Simulation summary

A nanosheet of WSeTe was studied in HSE06@PBE (remark: doubtful), where its electron affinity equals 2.90 eV.
orthorhombic Pt₃Rh in Cmmm was studied in DFT-LDA, where its calculated band gap equals 0.00 eV.
Within r²SCAN, trigonal W₂MoS₉ in P3̄m1 is found to have an energy of formation of -0.05 eV per atom.
MoRu2IrO8 in Pmmm was studied in SevenNet-0 (machine-learned potential), where its bulk modulus equals 254 GPa.
Within GGA-PBE, tetragonal NaLaRu₂O₆ in I4̄2m ((001)-plane biaxial strain: +1.6%) is found to have a strain normal to the (001) plane of -1.100 %.
monoclinic ZrCrO₅ in Pm was studied in GGA-PBEsol, where its volume equals 12.2 Å³ per atom.
Within GGA-PBEsol, pyrite-type platinum diphosphide in Pa3̄ is found to have a hole mass (harmonic mean over directions) of 0.222 m_e.
lonsdaleite (C) in P63/mmc (-4.5% biaxial strain in the (10-10) plane, other dimensions held) was studied in PET-OMat-S (machine-learned potential), where its energy relative to the unstrained cell equals 97.71 meV/atom and its mean in-plane stress, positive in tension equals -66.41 GPa.
monoclinic PtPdNi₂ in C2/m was studied in SevenNet-l3i5 (machine-learned potential), where its bulk modulus equals 194 GPa.
AuCrTe2 in P-3m1 (-1% biaxial strain in the (11-20) plane) was studied in GGA-PBE, where its strain normal to the (11-20) plane equals 1.295 %.
rhombohedral MgCdSnGeO₆ in R3 was studied in GGA-PBEsol, where its hole mass (harmonic mean over directions) equals 1.894 m_e.
Within GGA-PBEsol, Na2MgSn in P63/mmc (+1.5% biaxial strain in the (0001) plane) is found to have an energy relative to the unstrained cell of 2.689 meV/atom and a mean in-plane stress, positive in tension of 1.138 GPa.
tetragonal NbAs (niobium arsenide) in I4₁md ((001)-plane biaxial strain: +1.2%) was studied in GGA-PBE, where its energy relative to the unstrained cell equals 3.877 meV/atom and its mean in-plane stress, positive in tension equals 3.164 GPa.
Within MACE-MPA-0 (machine-learned potential), hexagonal VNbC₂ in P6̄m2 is found to have a bulk modulus of 325 GPa.
Within GFN1-xTB (tight binding), SnSiGe2 in C2/m (+1% biaxial strain in the (001) plane) is found to have a volume of 25.7 Å³ per atom.
Within PET-MAD-S 1.6+D3(BJ) (machine-learned potential), rhombohedral KNbS₃ in R3m is found to have a volume of 23.3 Å³ per atom.